First-principles data

Ba3Hf2TaNbO12 (R3m, no. 160)
functional: HSE
E_form: -3.23 eV per atom

BaSrMg2Ta2N6 (P21/m, no. 11)
functional: r²SCAN
E_form: -1.32 eV per atom

Ag3HgRu4O12 (C2/m, no. 12)
functional: r²SCAN
E_form: -0.80 eV per atom

Cd2Zn3Se3S2 (Cmc21, no. 36)
functional: r²SCAN
E_form: -0.84 eV per atom

BaLa6ThAs7S (P4/mmm, no. 123)
functional: r²SCAN+rVV10
E_form: -1.87 eV per atom

Ni3Pt7B (P3m1, no. 156)
functional: r²SCAN
E_form: -0.12 eV per atom

Cu2Ti3O7 (P21/c)
functional: r²SCAN
E_form: -2.56 eV per atom

Na3Er4MgPd24O32 (Imm2, no. 44)
functional: r²SCAN
E_form: -1.29 eV per atom